{"compound": "SrRuO3", "space_group": "Imma, no. 74", "method": "GGA-PBEsol", "DOS within ~0.2 eV of EF [states/eV per atom]": 0.476, "DOS spin polarization near EF [%]": -22.73, "maximum spin magnetic moment on a single atom [μB]": 0.964, "lab value": "SrRuO3 (perovskite, Pnma): ordered moment 1.4 μB (for Ru, neutron diffraction)"}
{"compound": "Au6PbBi", "space_group": "Pmm2, no. 25", "method": "HSE", "DOS within ~0.2 eV of EF [states/eV per atom]": 0.260, "Hill shear modulus [GPa]": 15.39, "VRH Young's modulus [GPa]": 43.58, "isotropic Poisson ratio (VRH)": 0.415, "polycrystalline longitudinal sound velocity [km s⁻¹]": 2.592, "polycrystalline shear wave velocity [km s⁻¹]": 0.986}
{"compound": "SrScAg2Ga2", "space_group": "P-3m1, no. 164", "system": "ε_[0001] = +1.5%, uniaxial", "method": "r²SCAN-L", "DOS within ~0.2 eV of EF [states/eV per atom]": 0.524, "strain energy [meV/atom]": 1.027, "uniaxial stress σ (positive in tension) [GPa]": 1.002}
{"compound": "Ni2Ge", "space_group": "P6_3/mmc, no. 194", "system": "ε_[11-20] = +0.8%, uniaxial", "method": "rSCAN", "DOS within ~0.2 eV of EF [states/eV per atom]": 0.581}
{"compound": "Pt2AgCu3", "space_group": "P4/mmm, no. 123", "method": "vdW-DF3-opt1", "DOS within ~0.2 eV of EF [states/eV per atom]": 0.498}
{"compound": "ZrAu2Al", "space_group": "P6_3/mmc, no. 194", "system": "(0001)-plane biaxial strain: -1.6%", "method": "LDA", "DOS within ~0.2 eV of EF [states/eV per atom]": 0.542, "strain energy [meV/atom]": 8.121, "mean in-plane stress σ∥ (positive = tensile) [GPa]": -4.589}
{"compound": "V5PtC2", "space_group": "Immm, no. 71", "method": "BEEF-vdW", "DOS within ~0.2 eV of EF [states/eV per atom]": 1.008}
{"compound": "BaPt4Ag", "space_group": "F-43m, no. 216", "method": "PBEsol+U", "DOS within ~0.2 eV of EF [states/eV per atom]": 0.532}
{"compound": "Mo5Cr", "space_group": "C2/m, no. 12", "system": "ε_[010] = +0.5%, uniaxial", "method": "GGA-PBEsol", "DOS within ~0.2 eV of EF [states/eV per atom]": 0.655, "strain energy [meV/atom]": 0.445, "uniaxial stress σ (positive in tension) [GPa]": 2.004}
{"compound": "Cu3SbTe4", "space_group": "P-43m, no. 215", "method": "r²SCAN", "DOS within ~0.2 eV of EF [states/eV per atom]": 0.360}
{"compound": "MnAg2Sn", "space_group": "Fm-3m, no. 225", "system": "in the MnPd2Sn lattice", "method": "GGA-PBEsol", "DOS within ~0.2 eV of EF [states/eV per atom]": 0.365, "avg. Fermi velocity vF [10⁵ m/s]": 6.713, "DOS spin polarization near EF [%]": -35.10, "C11 [GPa]": 161.6, "C12 [GPa]": 172.7, "C44 [GPa]": 86.77}
{"compound": "Ta7Ni", "space_group": "I4/mmm, no. 139", "method": "r²SCAN", "DOS within ~0.2 eV of EF [states/eV per atom]": 0.701}
{"compound": "Ni3S", "space_group": "C2/m, no. 12", "system": "at 15 GPa", "method": "SOGGA", "DOS within ~0.2 eV of EF [states/eV per atom]": 0.840}
{"compound": "Pd5PbGe", "space_group": "P4/mmm, no. 123", "method": "LDA", "DOS within ~0.2 eV of EF [states/eV per atom]": 0.136}
{"compound": "Tl2Se", "space_group": "P-3m1, no. 164", "method": "MS2", "DOS within ~0.2 eV of EF [states/eV per atom]": 0.075}
{"compound": "B2 PdAl", "system": "(001)-plane biaxial strain: -0.8%", "method": "HSE", "DOS within ~0.2 eV of EF [states/eV per atom]": 0.258, "avg. Fermi velocity vF [10⁵ m/s]": 12.75}
{"compound": "Fe5Ir", "space_group": "Cmmm, no. 65", "method": "r²SCAN-L", "DOS within ~0.2 eV of EF [states/eV per atom]": 0.664, "DOS spin polarization near EF [%]": 25.64, "maximum spin magnetic moment on a single atom [μB]": 2.646}
{"compound": "Pt2ZnGe2", "space_group": "P-3m1, no. 164", "system": "at 8 GPa", "method": "rVV10", "DOS within ~0.2 eV of EF [states/eV per atom]": 0.459}
{"compound": "In5AsSb4", "space_group": "R3m, no. 160", "method": "GGA-PBEsol", "DOS within ~0.2 eV of EF [states/eV per atom]": 0.047}
{"compound": "Cu2Co2In3Sn", "space_group": "Pmm2", "method": "GGA-PBEsol", "DOS within ~0.2 eV of EF [states/eV per atom]": 0.721, "DOS spin polarization near EF [%]": -36.55, "maximum spin magnetic moment on a single atom [μB]": 1.032}
{"compound": "Li2CaAg2Sb2", "space_group": "R-3m, no. 166", "system": "in the Li2CaAg2As2 lattice", "method": "r²SCAN", "DOS within ~0.2 eV of EF [states/eV per atom]": 0.147}
{"compound": "Mg3Au2Zn", "space_group": "Cmmm, no. 65", "method": "PBEsol+D3", "remark": "doubtful: the k-mesh, or the interpolation on it, may be too coarse", "DOS within ~0.2 eV of EF [states/eV per atom]": 0.268}
{"compound": "MgZnSn", "space_group": "P6_3/mmc, no. 194", "method": "GGA-PBEsol", "DOS within ~0.2 eV of EF [states/eV per atom]": 0.347, "Hill shear modulus [GPa]": 5.47, "VRH Young's modulus [GPa]": 15.90, "C11 [GPa]": 68.75, "C12 [GPa]": 65.58, "C13 [GPa]": 40.48}
{"compound": "MnCu2Ga", "space_group": "Fm-3m", "system": "started as I4/mmm", "method": "GGA-PBEsol", "DOS within ~0.2 eV of EF [states/eV per atom]": 0.328, "avg. Fermi velocity vF [10⁵ m/s]": 7.458, "DOS spin polarization near EF [%]": 1.38, "Hill shear modulus [GPa]": 34.85, "VRH Young's modulus [GPa]": 96.56, "C11 [GPa]": 144.3}